CaYO₄ (010) (Cm), d_slab = 5.6 Å / HSE / calculated band gap 0.00 eV
MgAu₆In (P-6m2), Oᵢ×, 24-atom supercell, elemental reference states / GGA-PBEsol (remark: doubtful) / E_form -0.25 eV
IrNiSi4 (R-3m), (11-20) surface, 7.8 Å film / r²SCAN / surface energy per unit area 1.43 J m⁻²
KCeSiS₄ (P2₁/m) / HSE / calculated energy gap between occupied and unoccupied states 3.112 eV / maximum atom-resolved spin moment 0.983 Bohr magnetons